At the r²SCAN level, the (100) surface of SrB4S7 (space group Pmn21) (ending in SrS over BS2, from the bulk band edges) shows an electron affinity of 1.67 eV.
At the HSE06 level, the (0001) surface of BaNi3V2O8(OH)2 (space group R-3m) (ending in half a plane of BaO2 over H, from the bulk band edges) shows an electron affinity of 2.05 eV.
At the r²SCAN+rVV10 level, ZnCd₂MgSe₄ (001) (space group I4̄) (outermost layer Cd (out of MgCd), subsurface 2 Se, from the bulk band edges) shows an electron affinity of 4.06 eV.
At the HSE06 level, Ga₂Ti₆O (110) (space group Fm3̄m) (outermost layer 2 Ti, subsurface Ti₂Ga₂O, from the bulk band edges) shows an electron affinity of 3.51 eV.
According to r²SCAN, triclinic CaSi₂O₅ (100) (outermost layer O, subsurface CaO, from the bulk band edges) has an electron affinity of 0.69 eV.
At the r²SCAN level, the (01-11) surface of GeSiO4 (space group P3121) (ending in half a plane of GeO2 over GeO2 and Si, from the bulk band edges) shows an electron affinity of 3.37 eV.
According to r²SCAN, TaTlS₃ (100) (space group Pnma) (outermost layer Tl (out of TlS), subsurface S, a half-occupied layer of S, Ta, TlS, S (out of TlS) and Ta, from the bulk band edges) has an electron affinity of 3.80 eV.
According to r²SCAN+rVV10, the (001) surface of SrGa2Te4 (space group Cccm) (ending in half a plane of Sr over Te, from the bulk band edges) has an electron affinity of 3.39 eV.
According to HSE06, the (001) surface of InSbS3 (space group Pnma) (ending in S over Sb, from the bulk band edges) has an electron affinity of 4.35 eV.
According to HSE06, the (001) surface of MgCd3Te4 (space group Amm2) (ending in half a plane of MgCd over 2 Te, from the bulk band edges) has an electron affinity of 4.24 eV.
According to r²SCAN, CuRb₄Si₂O₇ (12̄1) (space group P1̄) (outermost layer O (out of SiO), subsurface Si (out of SiO) and RbO, from the bulk band edges) has an electron affinity of 2.06 eV.
According to HSE06, V₂InO₆ (110) (space group P1̄) (outermost layer 2 O, subsurface 2 O and V₂O, from the bulk band edges) has an electron affinity of 4.66 eV.
According to HSE06, Cu₂Li₂TeO₆ (001) (space group C2/m) (outermost layer a half-occupied layer of Li, subsurface 2 O, pattern: 1 of 2 that end so, from the bulk band edges) has an electron affinity of 1.67 eV.
According to HSE06, the (10-12) surface of NiAs2O6 (space group P-31m) (ending in O over As, from the bulk band edges) has an electron affinity of 4.45 eV.
According to HSE06, trigonal lithium hexafluorozirconate (101̄0) (outermost layer LiF₂, subsurface ZrF₂, from the bulk band edges) has an electron affinity of 1.45 eV.
According to HSE06, the (100) face of cotunnite (lead(II) chloride) (space group Pnma) (outermost layer Cl, subsurface Cl and Pb, from the bulk band edges) has an electron affinity of 3.30 eV.
At the HSE06 level, the (001) surface of HgZnTe2 (space group I-42d) (ending in Zn (out of HgZn) over 2 Te, from the bulk band edges) shows an electron affinity of 4.22 eV.
According to HSE06, AuLaBaTe₃ (130) (space group Cmcm) (outermost layer Au, subsurface BaTe, from the bulk band edges) has an electron affinity of 2.93 eV.
At the HSE06 level, MgPSeS₂ (001) (space group C2/m) (outermost layer Se, subsurface 2 S, from the bulk band edges) shows an electron affinity of 3.47 eV.
According to HSE06, ordered AlSb₀.₇₅As₀.₂₅ (110) (space group P4̄3m) (outermost layer Al₂SbAs, subsurface Al, from the bulk band edges) has an electron affinity of 3.80 eV.
At the r²SCAN level, Cu₂AgPS₄ (101) (space group I4̄2m) (outermost layer a half-occupied layer of Ag, subsurface S, from the bulk band edges) shows an electron affinity of 3.36 eV.
At the HSE06 level, KIn₃Cr₂O₁₄H₆ (011̄2) (space group R3̄m) (outermost layer 2 O, subsurface 2 H, KIn, 2 H, 2 O, O, 2 O, O and CrH, from the bulk band edges) shows an electron affinity of 4.49 eV.
According to r²SCAN, the (010) surface of ScNbIr2Sb2 (space group Pmn21) (ending in ScSb over Ir, from the bulk band edges) has an electron affinity of 3.29 eV.
According to r²SCAN, NiAg₂Sr₂O₂Se₂ (103) (space group I4/mmm) (outermost layer SrAg, subsurface Se, from the bulk band edges) has an electron affinity of 3.15 eV.